crystal  symmetry  system  method  remark  result
(10$\bar{1}$0) face of ruthenium with one cobalt atom incorporated substitutionally in its first atomic layer  -  -  rev-vdW-DF2  its moment differs between functionals, so its structure may too  shift in the total slab moment 1.4 Bohr magnetons
zincblende InP  F$\bar{4}$3m, cubic  N dopant on a P site next to an O dopant on a P site, charge 0, spin 1/2, about Cs symmetry, nucleus: O with 3 In at 2.19 to 2.20 Å, part of the defect, 3.15 Å from the atom with the most spin  r2SCAN on HSE06 geometries  in a test radical the isotropic part was over 25% off the all-electron value  ¹⁷O isotropic hyperfine coupling constant -99.4 MHz; axial component of the ¹⁷O hyperfine tensor, (A∥ − A$_{iso}$)/2 -5.61 MHz
α-cristobalite SiO2(101) with 4.9 single silanols per nm²  -  N atom (in C4H14HfN3; bonded to 2 C and Hf; one of 2 alike) of the adsorbed product of the step O-Hf(C5H5)(NMe2)2* + NH3 → O-Hf(NH2)(NMe2)2* + CpH (earlier: HfCp(NMe2)3 binds at O-H and loses NMe2 as HNMe2), coverage 0.61 per nm²  PBEsol ΔSCF on r2SCAN+rVV10 geometries  not checked against measurements; the product may have lower forms  N 1s binding-energy shift relative to gas-phase HfCp(NMe2)3 (N bonded to 2 C and Hf), averaged over 3 atoms of this kind 0.13 eV
aqueous-phase F⁻-induced B–O cleavage of the borosilicate glass model B(OH)$_{2}$–OSi(OH)$_{3}$  -  2 extra explicit H2O, [etchant] = 1 M, associative pathway  ωB97M-V/SMD//B3LYP-D4  this method missed its lab check  gas-phase ΔE$_{el}$ part of the activation Gibbs energy at 25 °C 82.0 kJ/mol; solvation contribution to the Gibbs free energy of activation (implicit solvent, 25 °C) -6.7 kJ/mol; ΔZPVE term in ΔG‡ (25 °C) -3.4 kJ/mol; thermal enthalpy term ΔH‡_therm of the Gibbs energy of activation at 25 °C 0.2 kJ/mol; −TΔS contribution to ΔG‡ at 25 °C -1.0 kJ/mol
free-standing rutile (P42/mnm) SnO$_{2}$(100) slab with 6 cation layers  -  2×1 supercell of 30 Å², on each face 2 O sites each replaced by 2 F  r2SCAN+rVV10  not checked against measurements; the k-mesh can miss a band edge  E$_{vac}$ − E$_{VBM}$ averaged over both surfaces 9.90 eV; depth of the conduction band minimum below the vacuum level, averaged over both faces 7.66 eV; computed energy gap (counting any surface states) 2.24 eV
orthorhombic Mo$_{2}$C  Pbcn, orthorhombic  interstitial O (O$_{\mathrm{i}}$) diffusion  PBEsol on rescaled r2SCAN geometries  not checked against measurements; the lowest interstitial has a host atom off its site, which may take a high barrier to reach; in the undisturbed crystal it would dissolve less, bind to vacancies more strongly and perhaps move faster; reaching this path from the most stable site may cost more  diffusion barrier along [001] without ZPE correction 0.91 eV; diffusion barrier along [001] with r2SCAN zero-point correction 0.86 eV
the reaction CH2* → CH* + H* on Co/Si-terminated CoSi2(110)  -  -  harmonic transition-state theory on rev-vdW-DF2  this method missed its lab check on barriers; a much lower path may exist  log₁₀ of the forward rate constant k$_{f}$ (s⁻¹) at 200 °C 0.5; log₁₀ of the forward rate constant k$_{f}$ (s⁻¹) at 300 °C 2.7; log₁₀ of the forward rate constant k$_{f}$ (s⁻¹) at 400 °C 4.3; log10 of the reverse rate coefficient in s⁻¹ per surface site at 300 °C, for unit coverages of the reacting species 5.7
hydroxylated monoclinic HfO2(-111), with 2.3 terminal OH and 2.3 bridging OH per nm²  -  Cl atom (bonded to W) of intact adsorbed WCl6, coverage 0.76 per nm²  r2SCAN on r2SCAN+rVV10 geometries  at best metastable, as a reacted form is lower; a bond of the surface opens; less sure, as electrons probably drifted into a level that the hole pulls down  final-state Bader charge of Cl, including the core-hole charge 0.10 e; Bader electrons gained by the adsorbate upon core-hole creation (overestimates the charge transfer) 0.29
decomposition of MoCl$_{5}$* to MoCl$_{4}$* + Cl* over silicon-terminated Mo$_{3}$Si(110) with preadsorbed molybdenum (17.7 atoms/nm²)  -  supercell area of 1.35 nm²  r2SCAN+rVV10//rev-vdW-DF2  the same calculation in rev-vdW-DF2 missed its lab check on clean surfaces' barriers; a reactant or product has no intact minimum; the clean surface's value is doubtful; further bonds break past the saddle  ΔΔE_TS (covered − clean, each vs. gas phase) -5.13 eV
the transition state in the aqueous cleavage of the Ge-Si bond of Ge(SiH3)3-SiH3 (a cluster model of SiGe) by HF with H3O⁺  -  3 further explicit waters, etchant at 1 mol/L, its parts already together, direct path with no adduct; at this point: Ge-F forms, Ge-Si breaks and 3 H transfers  ωB97M-V/SMD//B3LYP-D4  -  WBI of the Ge–Si bond to the leaving group 0.51; q$_{IAO}$(central Ge) -0.12 e; IAO-derived partial atomic charge on the Si being displaced 0.53 e; Wiberg bond order (WBO) of the forming germanium–fluorine bond 0.04
bixbyite In$_{2}$O$_{3}$  -  Sn dopant on an In site next to the In vacancy, 6-fold O-coordinated In site (mean distance 2.18 Å) and 6-fold O-coordinated In site (mean distance 2.19 Å), total magnetic moment 1 μB for q = +1 and 0 μB for q = 0  DFT (r2SCAN)  one charge is never the lowest (negative U); a lower electronic state was found; such barriers missed their lab check, and real ones can be far lower  height of the crossing point above the initial-state minimum in the configuration coordinate diagram, electron capture at q = +1 0.10 eV; electron capture barrier from Marcus theory (initial charge state +1) 0.06 eV
substitutional H at the Ru site 2.2 Å below the Ru/Si-terminated (110) surface of CsCl-type RuSi  -  H at the vacancy edge, cost of creating the vacancy included  rev-vdW-DF2  -  height of H relative to the top atomic plane of the clean surface -2.05 angstrom; off-centre displacement of the hydrogen atom 1.23 angstrom; nearest-neighbor H–Ru distance 1.64 angstrom; QTAIM charge of H -0.24 e; maximum atomic displacement d$_{max}$ in the host 0.15 angstrom